Calculated properties

We ran HSE06 on an N vacancy in the near-interface region of Si₃N₄ on polar-face GaN (depth 6.0 Å in GaN, interface 2 = N-polar (0001̄) GaN meeting Si₃N₄, 4 Ga nearest neighbours) (remark: one site in one model; a metastable level; this method missed its lab check) and found that its ε(+3/+2) − E_VBM, GaN is 0.47 eV, its (+3/+2) charge transition level below the CBM of GaN is 2.74 eV, its (+3/+2) charge transition level above the VBM of amorphous Si₃N₄ is 0.23 eV, its EC − Et (+3/+2, a-Si₃N₄) is 4.22 eV, its ε(+2/+1) − E_VBM, GaN is 0.41 eV and its (+2/+1) charge transition level below the CBM of GaN is 2.80 eV.
We ran HSE06 on interstitial O near the SiO₂/GaN interfaces on both polar faces (5.1 Å into the GaN from interface 2, the N face, (000-1), of GaN against SiO2, bonded to 4 Ga at charge +2, bonded to 3 Ga at charge -2) (remark: one site in one model; a metastable level; includes a wider rearrangement of the stack; the defect moves or rebonds away from this site; this method missed its lab check) and found that its ε(+2/0) − E_VBM, GaN is 1.57 eV.
When N replacing O near the interface between an Al₂O₃ overlayer and GaN(0001) (amorphous Al₂O₃ on GaN(0001̄) (N face), interface no. 2, 1.8 Å from the interface into the Al₂O₃, site with 3 Al nearest neighbours) is calculated with HSE06 (remark: one site in one model; one charge is only metastable; the glass itself may hold the carrier; a lower electronic state wasn't relaxed; includes a wider rearrangement of the stack; this method missed its lab check), the ε(+3/+2) − E_VBM, GaN is -0.39 eV, the (+3/+2) charge transition level below the CBM of GaN is 3.60 eV, the (+3/+2) charge transition level above the VBM of amorphous Al₂O₃ is 0.87 eV and the EC − Et (+3/+2, a-Al₂O₃) is 4.57 eV.
We ran HISS on a Ga vacancy near the interface of a HfO₂ layer on a GaN(0001) substrate (depth 3.5 Å in GaN, interface 1 = Ga-polar (0001) GaN meeting HfO₂, 4 N nearest neighbours) (remark: one site in one model; the defect moves or rebonds away from this site; includes a wider rearrangement of the stack; the same calculation in HSE06 missed its lab check) and found that its ε(+3/+2) − E_VBM, GaN is 1.61 eV and its ε(+2/-2) − E_VBM, GaN is 1.98 eV.
We ran TASK on an N dangling bond (backed by three Ga) with added F near the interface of Al2SiO5 on GaN(0001) (1.2 Å into the GaN from interface 2, the N face, (000-1), of GaN against Al2SiO5) (remark: one site in one model; a lower structure may be missing; the passivant doesn't stay bonded at the defect; the defect moves or rebonds away from this site; its depth differs with its charge; the same calculation in HSE06 missed its lab check) and found that its ε(-1/-2) − E_VBM, GaN is 1.66 eV.
We ran HISS on Si on Ga's site with added H near the interface of pseudomorphic Al0.25Ga0.75N on GaN(0001) (4.2 Å into the Al0.25Ga0.75N from interface 1, the Ga face, (0001), of GaN against Al0.25Ga0.75N) (remark: one site in one model; a metastable level in HSE06; the passivant doesn't stay bonded at the defect; its depth differs with its charge; the same calculation in HSE06 missed its lab check) and found that its ε(+2/+1) − E_VBM, GaN is 3.97 eV.